When Cr4N3 in I4/mmm is calculated with DFT-PBEsol (remark: doubtful), the total magnetic moment per atom is 0.22 μ_B/atom. We ran vdW-DF-cx on RuMo4Ni in P3m1 (at 7.5 gigapascals) and found that its theoretical VBM–CBM gap is 0.00 eV. When Ga5N2PBi2 in R3m is calculated with SOGGA (remark: doubtful: it includes the strain energy of another functional's geometry), the E_form is -0.05 eV per atom. We ran PET-OMat-S (machine-learned potential) on Fe2CoMn3 in P2/m (remark: not the ground state; without LO-TO splitting) and found that its maximum zone-center phonon frequency (no LO-TO splitting) is 259 cm-1.